tetragonal Mn$_3$CoAs$_2$ [P4/nmm, #129] was studied in r²SCAN, where its volume equals 14.7 Å³/atom.
tetragonal KV$_2$F$_6$ [P4/mmm, #123] was studied in r²SCAN, where its volume equals 14.2 Å³/atom.
Within r²SCAN, orthorhombic BaY$_2$O$_4$ [Cmcm, #63] is found to have a volume of 15.8 Å³/atom.
rhombohedral NiVO$_3$ [R$\bar{3}$, #148] was studied in r2SCAN+rVV10, where its volume equals 9.6 Å³/atom.